DFT results

Compound  Symmetry  Case  Method  Remark  Result
zinc blende Si0.5Ge0.5  F-43m  Ge monovacancy complexed with a Ga substitutional on Si, atomically ordered alloy, net magnetization 1 μB/cell (q = 0), 2 μB/cell (q = -1)  HSE06 + one-dimensional multiphonon theory  the same atoms are lower as another defect; the spin is unsure; the carrier changes its orbital on the way; from an extrapolated curve; other routes probably dominate; such values missed their lab check badly, and real capture can be far faster  electron capture cross-section σ_n at room temperature via direct multiphonon emission, defect charge q = 0 before capture 2.9e-20 cm²; electron capture cross-section σ_n at 150 K via direct multiphonon emission, defect charge q = 0 before capture 3.6e-23 cm²; electron capture cross-section σ_n at 450 K via direct multiphonon emission, defect charge q = 0 before capture 5.7e-19 cm²; nonradiative electron capture coefficient at room temperature, direct multiphonon emission, for a center initially in charge state 0 5.9e-13 cm³/s; thermal activation energy of σ_n near 300 K, electron capture at q = 0 0.22 eV
InGaZnO4  P2/m  Sn on Ga's site next to a vacancy of Zn, with its cations ordered, net spin 1 μB at charge 0 and 0 μB at charge -1  HISS + one-dimensional multiphonon theory with HSE06 coupling  one charge is never the lowest (negative U); from an extrapolated curve; near or past the s-wave limit, so it only shows fast capture; such values missed their lab check badly, and real capture can be far faster  direct nonradiative multiphonon hole capture cross section at room temperature, initial charge state -1 4.7e-13 cm²
zinc blende cadmium(II) telluride  F-43m  Ru substitutional on Cd, total magnetic moment 0 μB for q = +2 and 1 μB for q = +1  r2SCAN + one-dimensional multiphonon theory with HSE06 coupling  such values missed their lab check badly, and real capture can be far faster  direct nonradiative multiphonon hole capture cross section at room temperature, initial charge state +1 4e-16 cm²
rutile tin(IV) oxide  P42/mnm  Sn monovacancy, total magnetic moment 1 μB for q = -3 and 0 μB for q = -4  DD-r2SCAN + one-dimensional multiphonon theory with HSE06 coupling  an unsure charge correction; the carrier changes its orbital on the way; from an extrapolated curve; other routes probably dominate; such values missed their lab check badly, and real capture can be far faster  direct nonradiative multiphonon hole capture cross section at room temperature, initial charge state -4 5.9e-22 cm²
ordered Hf0.5Zr0.5O2  Pc  Rh substitutional on Hf, total magnetic moment 0 μB for q = -1 and 1 μB for q = -2  DD-r2SCAN + one-dimensional multiphonon theory with HSE06 coupling  a lower electronic state was found; from an extrapolated curve; depends on where the coupling is taken; such values missed their lab check badly, and real capture can be far faster  electron capture cross-section σ_n at room temperature via direct multiphonon emission, defect charge q = -1 before capture 2.1e-18 cm²
monoclinic HfO2  P21/c  C on O's site next to La on Hf's site, on the O site with 3 Hf neighbours at a mean 2.08 Å, net spin 2 μB at charge +1 and 1 μB at charge 0, in a metastable form at charge 0  r2SCAN + one-dimensional multiphonon theory with HSE06 coupling  it has rearranged away from the named sites; one charge is never the lowest (negative U); the host also self-traps holes; from an extrapolated curve; such values missed their lab check badly, and real capture can be far faster  direct nonradiative multiphonon hole capture cross section at room temperature, initial charge state 0 2.7e-18 cm²
beta-gallium sesquioxide  C2/m  interstitial H complexed with a Ti substitutional on Ga, Ga site, CN = 6 (O), d_avg = 2.00 Å, M = 0 μB (q = +2), 1 μB (q = +1), metastable at q = +1  r2SCAN + one-dimensional multiphonon theory with HSE06 coupling  the pair isn't bound at some charges; from an extrapolated curve; other routes probably dominate; such values missed their lab check badly, and real capture can be far faster  electron capture cross-section σ_n at room temperature via direct multiphonon emission, defect charge q = +2 before capture 4.5e-17 cm²
bixbyite In2O3  Ia-3  Se on O's site, net spin 1 μB at charge +1 and 0 μB at charge 0  HISS + one-dimensional multiphonon theory with HSE06 coupling  one charge is never the lowest (negative U); other routes probably dominate; such values missed their lab check badly, and real capture can be far faster  electron capture cross-section σ_n at room temperature via direct multiphonon emission, defect charge q = +1 before capture 3.3e-15 cm²
periclase (magnesium monoxide)  -  Zr substitutional on Mg, total magnetic moment 0 μB for q = +2 and 1 μB for q = +1  DD-r2SCAN + one-dimensional multiphonon theory with HSE06 coupling  the carrier changes its orbital on the way; from an extrapolated curve; other routes probably dominate; such values missed their lab check badly, and real capture can be far faster  electron capture cross-section σ_n at room temperature via direct multiphonon emission, defect charge q = +2 before capture 9.2e-20 cm²
α-quartz silicon(IV) oxide  P3221  O monovacancy complexed with a C substitutional on Si, net magnetization 1 μB (q = +1), 0 μB (q = 0), metastable geometry for q = 0  HSE06 + one-dimensional multiphonon theory  one charge is never the lowest (negative U); one vibration describes it poorly; other routes probably dominate; such values missed their lab check badly, and real capture can be far faster  direct nonradiative multiphonon hole capture cross section at room temperature, initial charge state 0 4.4e-15 cm²; direct nonradiative multiphonon hole capture cross section at T = 150 K, initial charge state 0 6.9e-15 cm²; direct nonradiative multiphonon hole capture cross section at T = 450 K, initial charge state 0 3.2e-15 cm²; direct multiphonon hole capture coefficient at room temperature for the defect in charge state 0 2.5e-08 cm³/s; thermal activation energy of σ_p near 300 K, hole capture by the defect in charge state 0 -0.02 eV
anatase (titanium(IV) oxide)  -  Mg substitutional on Ti, total magnetic moment 2 μB for q = +2 and 1 μB for q = +1  HSE06 + one-dimensional multiphonon theory  the same atoms are lower as another defect; the carrier changes its orbital on the way; the host also self-traps holes; from an extrapolated curve; such values missed their lab check badly, and real capture can be far faster  direct nonradiative multiphonon hole capture cross section at room temperature, initial charge state +1 1.6e-16 cm²; direct nonradiative multiphonon hole capture cross section at T = 150 K, initial charge state +1 5.5e-17 cm²; direct nonradiative multiphonon hole capture cross section at T = 450 K, initial charge state +1 2.9e-16 cm²; direct multiphonon hole capture coefficient at room temperature for the defect in charge state +1 1.5e-09 cm³/s; thermal activation energy of σ_p near 300 K, hole capture by the defect in charge state +1 0.04 eV
wurtzite gallium mononitride  P63mc  N monovacancy complexed with a B substitutional on Ga, total magnetic moment 0 μB for q = +3 and 1 μB for q = +2  DD-r2SCAN + one-dimensional multiphonon theory with HSE06 coupling  one charge is never the lowest (negative U); from an extrapolated curve; other routes probably dominate; such values missed their lab check badly, and real capture can be far faster  electron capture cross-section σ_n at room temperature via direct multiphonon emission, defect charge q = +3 before capture 2.6e-19 cm²
4H-carborundum  P63mc  interstitial H complexed with a Sc substitutional on Si, k-type Si site, M = 1 μB (q = -1), M = 0 μB (q = -2), metastable structure at q = -1  DD-r2SCAN + one-dimensional multiphonon theory with HSE06 coupling  one charge is never the lowest (negative U); such values missed their lab check badly, and real capture can be far faster  electron capture cross-section σ_n at room temperature via direct multiphonon emission, defect charge q = -1 before capture 5.3e-21 cm²
zinc blende gallium monoarsenide  -  interstitial H complexed with an As antisite on the Ga site, net magnetization 0 μB (q = +1), 1 μB (q = 0), metastable geometry for q = +1  DD-r2SCAN + one-dimensional multiphonon theory with HSE06 coupling  one charge is never the lowest (negative U); other routes probably dominate; such values missed their lab check badly, and real capture can be far faster  direct nonradiative multiphonon hole capture cross section at room temperature, initial charge state 0 1.3e-23 cm²
beta-trisilicon tetranitride  -  interstitial O complexed with interstitial O, total magnetic moment 1 μB for q = -1 and 0 μB for q = -2  HSE06 + one-dimensional multiphonon theory  such values missed their lab check badly, and real capture can be far faster  electron capture cross-section σ_n at room temperature via direct multiphonon emission, defect charge q = -1 before capture 4.2e-24 cm²; electron capture cross-section σ_n at 450 K via direct multiphonon emission, defect charge q = -1 before capture 4.4e-23 cm²; nonradiative electron capture coefficient at room temperature, direct multiphonon emission, for a center initially in charge state -1 5.8e-17 cm³/s; thermal activation energy of σ_n near 300 K, electron capture at q = -1 0.14 eV
zinc blende ZnS  F-43m  vanadium substitutional on Zn, total magnetic moment 2 μB for q = +1 and 3 μB for q = 0  r2SCAN + one-dimensional multiphonon theory with HSE06 coupling  from an extrapolated curve; other routes probably dominate; such values missed their lab check badly, and real capture can be far faster  electron capture cross-section σ_n at room temperature via direct multiphonon emission, defect charge q = +1 before capture 7e-19 cm²
wurtzite AlN  P63mc  Sc on Al's site next to a vacancy of Al, net spin 2 μB at charge +1 and 3 μB at charge 0, in a metastable form at charge 0  HSE06 + one-dimensional multiphonon theory  the spin is unsure; may be a broken-symmetry spin state; the pair isn't bound at some charges; such values missed their lab check badly, and real capture can be far faster  direct nonradiative multiphonon hole capture cross section at room temperature, initial charge state 0 5.4e-16 cm²; direct nonradiative multiphonon hole capture cross section at T = 150 K, initial charge state 0 5.7e-16 cm²; direct nonradiative multiphonon hole capture cross section at T = 450 K, initial charge state 0 5.9e-16 cm²; direct multiphonon hole capture coefficient at room temperature for the defect in charge state 0 5e-09 cm³/s; thermal activation energy of σ_p near 300 K, hole capture by the defect in charge state 0 0.00 eV
zinc blende boron nitride  -  Fe substitutional on B, net magnetization 0 μB (q = +1), 1 μB (q = 0), metastable geometry for q = 0  r2SCAN + one-dimensional multiphonon theory with HSE06 coupling  other routes probably dominate; such values missed their lab check badly, and real capture can be far faster  direct nonradiative multiphonon hole capture cross section at room temperature, initial charge state 0 1.5e-19 cm²
hexagonal lanthanum sesquioxide  P-3m1  Si substitutional on La, net magnetization 1 μB (q = 0), 0 μB (q = -1), metastable geometry for q = -1  HSE06 + one-dimensional multiphonon theory  one charge is never the lowest (negative U); depends on the cell's size; from an extrapolated curve; such values missed their lab check badly, and real capture can be far faster  electron capture cross-section σ_n at room temperature via direct multiphonon emission, defect charge q = 0 before capture 3e-15 cm²; electron capture cross-section σ_n at 150 K via direct multiphonon emission, defect charge q = 0 before capture 3.2e-15 cm²; electron capture cross-section σ_n at 450 K via direct multiphonon emission, defect charge q = 0 before capture 2.9e-15 cm²; nonradiative electron capture coefficient at room temperature, direct multiphonon emission, for a center initially in charge state 0 3.5e-08 cm³/s; thermal activation energy of σ_n near 300 K, electron capture at q = 0 0.00 eV
diamond-cubic Ge  Fd-3m  As on Ge's site next to Bi on Ge's site, net spin 0 μB at charge +2 and 1 μB at charge +1  HISS + one-dimensional multiphonon theory with HSE06 coupling  one charge is never the lowest (negative U); the pair isn't bound at some charges; from an extrapolated curve; other routes probably dominate; such values missed their lab check badly, and real capture can be far faster  electron capture cross-section σ_n at room temperature via direct multiphonon emission, defect charge q = +2 before capture 1.2e-17 cm²
orthorhombic disilicon dinitride oxide (Si2N2O)  Cmc21  B substitutional on Si, total magnetic moment 1 μB for q = 0 and 0 μB for q = -1  r2SCAN + one-dimensional multiphonon theory with HSE06 coupling  from an extrapolated curve; near or past the s-wave limit, so it only shows fast capture; depends on where the coupling is taken; such values missed their lab check badly, and real capture can be far faster  direct nonradiative multiphonon hole capture cross section at room temperature, initial charge state -1 4.4e-12 cm²